{"compound": "Cd3SiO5", "space_group": "P4/nmm", "system": "holes", "method": "HSE06 + spin-orbit coupling", "thermoelectric power (TEP) at 300 K with doping of 1e+18 per cubic centimetre [μV/K]": 663, "thermoelectric power (TEP) at 300 K with doping of 1e+19 per cubic centimetre [μV/K]": 466, "thermoelectric power (TEP) at 300 K with doping of 1e+20 per cubic centimetre [μV/K]": 279, "thermoelectric power (TEP) at 300 K with doping of 1e+21 per cubic centimetre [μV/K]": 129}
{"compound": "L21 Ni2ZnGe", "method": "r2SCAN meta-GGA", "maximum phonon energy [meV]": 31}
{"compound": "KNOF2", "space_group": "Pnma", "method": "r2SCAN meta-GGA", "remark": "without LO-TO splitting", "highest-frequency Γ mode without LO–TO splitting [cm⁻¹]": 2060}
{"compound": "NH6PO4", "space_group": "I-42d", "system": "free carriers (electrons)", "method": "HSE06 + spin-orbit coupling", "thermoelectric power (TEP) at 300 K with doping of 1e+18 per cubic centimetre [μV/K]": -409, "thermoelectric power (TEP) at 300 K with doping of 1e+19 per cubic centimetre [μV/K]": -218, "thermoelectric power (TEP) at 300 K with doping of 1e+20 per cubic centimetre [μV/K]": -71}
{"compound": "SrSi(BO3)2", "space_group": "R-3", "method": "r2SCAN meta-GGA", "maximum phonon wavenumber [cm⁻¹]": 1429, "highest LO phonon frequency at Γ [cm⁻¹]": 1429, "average phonon frequency ⟨ω⟩ [cm⁻¹]": 578, "θD (from mean phonon frequency) [K]": 1109, "width of the widest forbidden frequency range between phonon bands [cm⁻¹]": 210, "vibrational energy at 0 K [meV atom⁻¹]": 107.6}
{"compound": "CaLa2HfO6", "space_group": "P21/c", "method": "r2SCAN meta-GGA", "rms vibrational amplitude of Ca in the a direction at 298 K [angstrom]": 0.073, "root mean square displacement (RMSD) of Ca along the crystallographic b axis at 298 K [angstrom]": 0.070, "root-mean-square displacement of calcium along the c axis at 298 K [angstrom]": 0.070, "rms vibrational amplitude of La in the a direction at 298 K [angstrom]": 0.078, "root mean square displacement (RMSD) of La along the crystallographic b axis at 298 K [angstrom]": 0.073, "root-mean-square displacement of lanthanum along the c axis at 298 K [angstrom]": 0.083}
{"compound": "NaHg2O2I", "space_group": "P6222", "system": "holes", "method": "r2SCAN + spin-orbit coupling", "thermoelectric power (TEP) at 900 K with doping of 1e+18 per cubic centimetre [μV/K]": 746, "thermoelectric power (TEP) at 900 K with doping of 1e+19 per cubic centimetre [μV/K]": 548, "thermoelectric power (TEP) at 900 K with doping of 1e+20 per cubic centimetre [μV/K]": 350, "thermoelectric power (TEP) at 900 K with doping of 1e+21 per cubic centimetre [μV/K]": 160}
{"compound": "half-Heusler TaPtGa", "system": "free carriers (electrons)", "method": "HSE06 + spin-orbit coupling", "(PF/τ)_max (300 K) [×10¹⁰ W/(m K² s)]": 7.0, "(PF/τ)_max (600 K) [×10¹⁰ W/(m K² s)]": 25, "(PF/τ)_max (900 K) [×10¹⁰ W/(m K² s)]": 55}
{"compound": "Sc4TiN5", "space_group": "I4/mmm", "method": "r2SCAN meta-GGA", "superconducting gap Δ [meV]": 0.088, "superconducting gap spread [%]": 350, "London penetration depth λL [nm]": 65, "coherence length [nm]": 1000, "γ (with electron-phonon mass enhancement) [mJ/(K² mol of formula units)]": 5.1, "DOS at EF summed over both spin channels [per eV per atom]": 0.15}
{"compound": "BaNiO3-type BaTiS3", "system": "hole transport", "method": "r2SCAN + spin-orbit coupling", "remark": "The undoped crystal's own electrons and holes change the coefficient by 10 μV/K or more up to 10²⁰ per cm³ at 300 K, up to 10²⁰ at 600 K and up to 10²¹ at 900 K, and the second set's often at heavier doping and lower temperature too. Those values, of which some even have their sign reversed, hang on the overlap, and on giving electrons and holes the same relaxation time. r2SCAN can close a real gap. HSE06 gives these bands a gap of 0.17 eV", "(PF/τ)_max (300 K) [×10¹⁰ W/(m K² s)]": 15, "(PF/τ)_max (600 K) [×10¹⁰ W/(m K² s)]": 48, "(PF/τ)_max (900 K) [×10¹⁰ W/(m K² s)]": 69}
{"compound": "Li4Sm3Ge4", "space_group": "Immm", "method": "r2SCAN meta-GGA", "rms vibrational amplitude of Ge in the a direction at 298 K [angstrom]": 0.081, "root mean square displacement (RMSD) of Ge along the crystallographic b axis at 298 K [angstrom]": 0.093, "root-mean-square displacement of germanium along the c axis at 298 K [angstrom]": 0.085}
{"compound": "Ca2ZnAsP", "space_group": "Cmc21", "system": "at 600 K", "method": "r2SCAN meta-GGA", "size of cubic forces relative to harmonic forces in per cent for classical thermal motion": 27, "percent 4-phonon contribution to τ⁻¹ of heat-carrying phonons": 11, "coherence contribution to lattice thermal conductivity in percent": 16}
{"compound": "Ta2VO6", "space_group": "P42/mnm", "system": "at 600 K", "method": "r2SCAN+U", "median mean free path of heat-carrying phonons [nm]": 10, "median group velocity of heat-carrying phonons [km/s]": 2.9, "median τph (heat carriers) [ps]": 3.5}
{"compound": "ordered SrSe0.2S0.8", "space_group": "C2/m", "method": "r2SCAN+rVV10", "V/N [Å³ per atom]": 27.8}
{"compound": "MnF4", "space_group": "I41/a", "method": "r2SCAN+U", "average on-site force constant of Mn [N/m]": 616, "average on-site force constant of F [N/m]": 176}
{"compound": "MgSnN2", "space_group": "I-42d", "system": "T = 600 K", "method": "r2SCAN meta-GGA", "upper cut-off frequency enclosing 50% of the integrated spectral thermal conductivity κ(ω) for 100 nm grains [cm⁻¹]": 96, "upper cut-off frequency enclosing 90% of the integrated spectral thermal conductivity κ(ω) for 100 nm grains [cm⁻¹]": 250}
{"compound": "BiVO3", "space_group": "P21/c", "method": "r2SCAN+U and HSE06", "high-frequency dielectric constant ε∞": 6.48, "index of refraction": 2.55, "birefringence Δn": 0.058, "below-bandgap Fresnel reflectance": 0.190, "electronic polarizability αe [Å³ per formula unit]": 9.27, "max. polar LO freq. [cm⁻¹]": 652}
{"compound": "BaMgO2", "space_group": "P4/nmm", "system": "free carriers (electrons)", "method": "r2SCAN + spin-orbit coupling", "thermoelectric power (TEP) at 600 K with doping of 1e+18 per cubic centimetre [μV/K]": -511, "thermoelectric power (TEP) at 600 K with doping of 1e+19 per cubic centimetre [μV/K]": -315, "thermoelectric power (TEP) at 600 K with doping of 1e+20 per cubic centimetre [μV/K]": -138}
{"compound": "CuGa2AsS2", "space_group": "I-4m2", "system": "hole transport", "method": "HSE06 + spin-orbit coupling", "peak τ-scaled power factor σS²/τ at 300 K under the constraint abs(S) ≥ 100 μV K⁻¹ [×10¹⁰ W/(m K² s)]": 13}
{"compound": "Y2TeO6", "space_group": "P212121", "method": "r2SCAN meta-GGA", "remark": "without LO-TO splitting", "highest-frequency Γ mode without LO–TO splitting [cm⁻¹]": 759}
{"compound": "AgInSiSe4", "space_group": "I-4", "system": "T = 300 K", "method": "r2SCAN+rVV10", "size of cubic forces relative to harmonic forces in per cent for classical thermal motion": 19, "percent 4-phonon contribution to τ⁻¹ of heat-carrying phonons": 21, "coherence contribution to lattice thermal conductivity in percent": 5}
{"compound": "beta-AgBiSe2", "system": "hole transport", "method": "HSE06 + spin-orbit coupling", "thermoelectric power (TEP) at 900 K with doping of 1e+18 per cubic centimetre [μV/K]": 145, "thermoelectric power (TEP) at 900 K with doping of 1e+19 per cubic centimetre [μV/K]": 285, "thermoelectric power (TEP) at 900 K with doping of 1e+20 per cubic centimetre [μV/K]": 324, "thermoelectric power (TEP) at 900 K with doping of 1e+21 per cubic centimetre [μV/K]": 146}
{"compound": "AgBF4", "space_group": "Pnma", "method": "r2SCAN meta-GGA", "static dielectric constant ε0": 7.7}
{"compound": "SrB2S4", "space_group": "R-3", "method": "r2SCAN meta-GGA", "average Sr vibrational frequency ωav [cm⁻¹]": 87, "average B vibrational frequency ωav [cm⁻¹]": 653, "average S vibrational frequency ωav [cm⁻¹]": 257}
{"compound": "Cs2Te", "space_group": "Pnma", "method": "r2SCAN+rVV10", "average Cs vibrational frequency ωav [cm⁻¹]": 51, "average Te vibrational frequency ωav [cm⁻¹]": 65}
{"compound": "Ba3SrTe4", "space_group": "Cmmm", "system": "at 600 K", "method": "r2SCAN+rVV10", "κph [W/(m K)]": 2.8, "monoisotopic lattice thermal conductivity [W/(m K)]": 2.8, "κ_lat (grain size 100 nm) [W/(m K)]": 2.2, "lattice thermal diffusivity [mm²/s]": 2.8, "isochoric volumetric heat capacity [MJ/(m³ K)]": 0.99, "heat-capacity-weighted mean anharmonic linewidth relative to frequency (%)": 2.6}
{"compound": "ordered CaMgGe0.5Si0.5", "space_group": "P4mm", "system": "hole transport", "method": "r2SCAN + spin-orbit coupling", "remark": "The undoped crystal's own electrons and holes change the coefficient by 10 μV/K or more up to 10¹⁸ per cm³ at 300 K, up to 10¹⁹ at 600 K and up to 10²⁰ at 900 K, and the second set's often at heavier doping and lower temperature too. Those values hang on the gap, and on giving electrons and holes the same relaxation time. r2SCAN usually makes a gap too narrow. HSE06 gives these bands a gap of 0.45 eV", "thermoelectric power (TEP) at 300 K with doping of 1e+18 per cubic centimetre [μV/K]": 500, "thermoelectric power (TEP) at 300 K with doping of 1e+19 per cubic centimetre [μV/K]": 338, "thermoelectric power (TEP) at 300 K with doping of 1e+20 per cubic centimetre [μV/K]": 170, "thermoelectric power (TEP) at 300 K with doping of 1e+21 per cubic centimetre [μV/K]": 34}
{"compound": "TeO2", "space_group": "Ima2", "method": "r2SCAN meta-GGA", "remark": "signs depend on the cell's orientation", "Pockels tensor component r51 [pm/V]": 4.96, "Pockels tensor component r33 [pm/V]": 2.01, "Pockels tensor component r23 [pm/V]": -1.55, "Pockels tensor component r13 [pm/V]": 1.01, "Pockels tensor component r42 [pm/V]": -0.58}
{"compound": "Zn2Ti2SnO7", "space_group": "Cmcm", "method": "r2SCAN meta-GGA", "remark": "has imaginary modes; without LO-TO splitting", "highest-frequency Γ mode without LO–TO splitting [cm⁻¹]": 809}
{"compound": "shandite Co3InSnS2", "method": "r2SCAN meta-GGA", "average phonon frequency ⟨ω⟩ [cm⁻¹]": 218, "θD (from mean phonon frequency) [K]": 419, "width of the widest forbidden frequency range between phonon bands [cm⁻¹]": 35, "vibrational energy at 0 K [meV atom⁻¹]": 40.6, "heat capacity per unit mass at constant volume and 298 K [kJ/(kg K)]": 0.330}
{"compound": "ordered In0.875Ga0.125P", "space_group": "F-43m", "method": "r2SCAN and r2SCAN+rVV10", "maximum Pockels coefficient r_max [pm/V]": 2.49, "(n³r)_max [pm/V]": 74.9, "highest n³r normalized by the relative permittivity in the field direction [pm/V]": 5.99, "index of refraction": 3.108}
{"compound": "Li2MoO3(TeO3)", "space_group": "P21/c", "method": "r2SCAN meta-GGA", "remark": "without LO-TO splitting", "highest-frequency Γ mode without LO–TO splitting [cm⁻¹]": 946}